r²SCAN run on Fe3Al(311) surface (Fm-3m, #225) finished: E_vac − EF = 3.96 eV
r²SCAN, from the optical spectrum run on ZrNb2C3 (P-3m1, #164) finished: free-carrier plasma energy = 5.51 eV
B3LYP run on CuAu-I ordered InGaAs2 finished: formation energy from the elements = -0.40 eV atom⁻¹
r²SCAN run on Fe3Co4Ga (P4/mmm, #123) finished: volume = 11.4 Å³/atom
Boltzmann equation in r²SCAN+rVV10, with Mg's mass set to 112.4 run on Mg2TeSe (R3m, #160), temperature: 300, mass of: Mg, mass: 112.4 finished: directionally averaged κL at 300 K from the r2SCAN phonon BTE with one element's mass altered = 7.27 W m⁻¹ K⁻¹, maximum directional κL at 300 K from the r2SCAN phonon Boltzmann transport equation with one element's mass modified = 7.54 W m⁻¹ K⁻¹, minimum over directions of the lattice thermal conductivity κl at 300 K from r2SCAN Boltzmann transport with mass substitution on one element = 6.73 W m⁻¹ K⁻¹, lattice thermal conductivity anisotropy κ_max/κ_min at 300 K with one element's mass changed (BTE, r2SCAN) = 1.12, κ_lat (avg., isotopically pure, 300 K, r2SCAN-BTE, mass of one element modified) = 7.59 W m⁻¹ K⁻¹, mean relative phonon linewidth at 300 K (BTE, r2SCAN, one element's mass changed) = 1.30 %
r²SCAN run on Os2Ge3 (Pbcn, #60) finished: lattice contribution to the thermal conductivity along a at 300 K (Boltzmann transport, r2SCAN functional) = 3.34 W m⁻¹ K⁻¹, phonon thermal conductivity along b at 300 K from r²SCAN Boltzmann transport calculations = 3.61 W m⁻¹ K⁻¹, lattice thermal conductivity along the c axis at 300 K (BTE, r2SCAN) = 4.66 W m⁻¹ K⁻¹, phonon mean free path at 50% cumulative lattice thermal conductivity at 300 K (BTE, r2SCAN) = 54.8 nm, isotopically pure average lattice thermal conductivity at 300 K (r2SCAN, BTE) = 3.93 W m⁻¹ K⁻¹, four-phonon (4ph) share of scattering among the phonons responsible for heat transport at 300 K from the Peierls–Boltzmann equation in r2SCAN = 5.2 %
r²SCAN run on La2InTe (Cmcm), (010) surface finished: E_vac − EF = 3.25 eV
r²SCAN+U run on LaNiO2(O2) (P-1) finished: phonon mean free path at 50% cumulative lattice thermal conductivity at 300 K (BTE, r2SCAN+U) = 19.6 nm, r2SCAN+U BTE 4ph share of heat-carrying phonon scattering at T = 300 K = 7.3 %
r²SCAN run on Na2Au2Sn(11-1) surface (C2/c, #15) finished: surface energy = 0.49 J/m2
r²SCANh run on ZnSnF4 (Cmc21, #36) finished: volume = 14.3 Å³/atom
full matrix elements in PBEsol, on HSE06's bands run on InGaAl2O6 (C2/c, #15) finished: electron mobility μe (full matrix elements) = 120 cm²/(V s)
r²SCAN run on Mg7Pt2Au2(001) surface (Imm2, #44) finished: surface energy = 1.01 J/m2
r²SCAN run on CuMnGaS3 (I-42d) finished: formation energy from the elements = -0.84 eV atom⁻¹
r²SCAN run on scheelite-type SrMoO4 finished: κL along the highest-κ direction at 300 K (r2SCAN, BTE) = 3.89 W m⁻¹ K⁻¹, relative increase in r²SCAN κ_lat at T = 300 K on removing phonon-isotope scattering = 1.4 %
r²SCAN run on CaGa10O16 (R3m, #160) finished: optical dielectric constant calculated with r2SCAN = 3.79
r²SCAN run on NbMoB(010) surface (Cmcm, #63) finished: surface energy = 3.46 J/m2